Computed values

At the rev-vdW-DF2 level, iodine replacing one silicon atom 0.5 Å beneath the C54-phase TiSi2(131) surface terminated by silicon and titanium (unit cell with a < b < c, I leaves the site during geometry optimization) (remark: metastable, as the impurity lies lower away from the site) shows a height of I above the clean surface's top atoms of 1.53 Å, a displacement of I from the lattice site of 2.27 Å, a distance from I to the nearest Ti of 2.92 Å, a distance from I to the nearest Si of 2.97 Å, a Bader charge of I of -0.49 e and a largest displacement of a host atom of 1.13 Å.